Calculated properties

glassy SnO$_{2}$-In$_{2}$O$_{3}$-ZnO (molar ratio 61:22:17.1); r2SCAN+rVV10 (remark: a learned potential made the glass); mass density: 6.677 g/cm^3; Young's modulus E: 119 GPa; average cation coordination number: 5.64; average bond length d$_{avg}$: 2.097 Å; formation energy: -1.76 eV per atom
amorphous Sn58Zn30In12 oxide; r2SCAN+rVV10 (remark: a learned potential made the glass); mass density: 6.435 g/cm^3; Young's modulus E: 116 GPa; average cation coordination number: 5.38; average bond length d$_{avg}$: 2.064 Å; formation energy: -1.72 eV per atom
amorphous Sb36As19Ge14Se31; r2SCAN with HSE06's shift (remark: a learned potential made the glass; this method failed a lab check: Tauc gap, between like materials); calculated E$_{g}$ (Tauc): 0.571 eV
amorphous Ge24Si13S63; r2SCAN+D3 (remark: a learned potential made the glass); formation energy: -0.410 eV per atom
glassy SnO$_{2}$–Ga$_{2}$O$_{3}$–Al$_{2}$O$_{3}$–ZnO (74.3 mol% SnO$_{2}$, 16.2 mol% Ga$_{2}$O$_{3}$, 3.6 mol% Al$_{2}$O$_{3}$, 6 mol% ZnO); r2SCAN with HSE06's shift (remark: a learned potential made the glass); refractive index at 633 nm: 2.018
glassy ZrO$_{2}$–HfO$_{2}$–La$_{2}$O$_{3}$–MgO (41.4 mol% ZrO$_{2}$, 29.9 mol% HfO$_{2}$, 14.9 mol% La$_{2}$O$_{3}$, 13.8 mol% MgO); r2SCAN+rVV10 (remark: a learned potential made the glass); mass density: 6.566 g/cm^3; Young's modulus E: 119 GPa; average cation coordination number: 6.34; average bond length d$_{avg}$: 2.216 Å; formation energy: -3.65 eV per atom
glassy SiO$_{2}$–SrO (60 mol% SiO$_{2}$, 40 mol% SrO); r2SCAN+rVV10 (remark: a learned potential made the glass); mass density: 3.404 g/cm^3; Young's modulus E: 64.8 GPa; average cation coordination number: 5.17; average bond length d$_{avg}$: 2.145 Å; formation energy: -3.16 eV per atom
glassy Si$_{0.58}$Ca$_{0.28}$Al$_{0.14}$O$_{1.48}$N$_{0.11}$; r2SCAN with HSE06's shift (remark: a learned potential made the glass); calculated E$_{g}$ (Tauc): 6.03 eV; refractive index at 633 nm: 1.618
glassy Zr$_{0.88}$Y$_{0.12}$O$_{1.34}$N$_{0.4}$; r2SCAN with HSE06's shift (remark: a learned potential made the glass); calculated E$_{g}$ (Tauc): 3.51 eV; refractive index at 633 nm: 2.357
glassy GeO$_{2}$-ZrO$_{2}$ (molar ratio 53:47); r²SCAN (remark: a learned potential made the glass); zero-frequency dielectric constant: 13.2
amorphous Al72Sr17Si11 oxynitride with 22% N; r2SCAN with HSE06's shift (remark: a learned potential made the glass); calculated E$_{g}$ (Tauc): 4.68 eV; refractive index at 633 nm: 1.771
glassy As$_{7}$Sb$_{38}$Se$_{55}$ (at.%); r²SCAN (remark: a learned potential made the glass); zero-frequency dielectric constant: 25.9
amorphous Al56La44 oxide; r2SCAN+rVV10 (remark: a learned potential made the glass); mass density: 4.756 g/cm^3; Young's modulus E: 97.0 GPa; average cation coordination number: 5.40; average bond length d$_{avg}$: 2.177 Å; formation energy: -3.47 eV per atom
glassy As$_{40}$Se$_{40}$Ge$_{20}$; r2SCAN+rVV10 (remark: a learned potential made the glass); mass density: 4.515 g/cm^3; Young's modulus E: 23.6 GPa; mean coordination number: 2.80; average bond length d$_{avg}$: 2.439 Å; formation energy: -0.0522 eV per atom
glassy Ge$_{31}$As$_{19}$Te$_{28}$Se$_{22}$ (at.%); r2SCAN with HSE06's shift (remark: a learned potential made the glass); refractive index at 1550 nm: 3.867
glassy GeO$_{2}$–Nb$_{2}$O$_{5}$–Al$_{2}$O$_{3}$–TeO$_{2}$ (14.1 mol% GeO$_{2}$, 5.4 mol% Nb$_{2}$O$_{5}$, 2.7 mol% Al$_{2}$O$_{3}$, 77.8 mol% TeO$_{2}$); r2SCAN+rVV10 (remark: a learned potential made the glass); mass density: 5.237 g/cm^3; Young's modulus E: 51.4 GPa; average cation coordination number: 4.24; average bond length d$_{avg}$: 1.924 Å; formation energy: -1.47 eV per atom
glassy Si$_{0.94}$Al$_{0.06}$O$_{1.72}$N$_{0.17}$; a learned potential; mass density: 2.322 g/cm^3; number density of atoms: 69.76 atoms/nm³; average cation coordination number: 3.993
glassy Si$_{9}$As$_{44}$Sb$_{17}$Se$_{30}$ (at.%); r2SCAN with HSE06's shift (remark: a learned potential made the glass); refractive index at 1550 nm: 3.630
glassy Sb$_{49}$Te$_{32}$S$_{19}$ (at.%); r2SCAN+rVV10 (remark: a learned potential made the glass); mass density: 5.475 g/cm^3; Young's modulus E: 22.9 GPa; mean coordination number: 2.67; average bond length d$_{avg}$: 2.784 Å; formation energy: -0.0419 eV per atom
glassy HfO$_{2}$-TiO$_{2}$-ZrO$_{2}$ (molar ratio 73:15:12); r²SCAN (remark: a learned potential made the glass); zero-frequency dielectric constant: 20.8
amorphous Hf55Y45 oxynitride with 32% N; r²SCAN (remark: a learned potential made the glass); zero-frequency dielectric constant: 19.5
glassy La$_{2}$O$_{3}$–ZrO$_{2}$ (55 mol% La$_{2}$O$_{3}$, 45 mol% ZrO$_{2}$); r²SCAN (remark: a learned potential made the glass); zero-frequency dielectric constant: 25.4
amorphous Ge27Te63Se10; r2SCAN with HSE06's shift (remark: a learned potential made the glass; this method failed a lab check: Tauc gap, between like materials); calculated E$_{g}$ (Tauc): 0.640 eV
amorphous Si47N43O10 at 2.589 g/cm³; r²SCAN (remark: a learned potential made the glass); zero-frequency dielectric constant: 8.21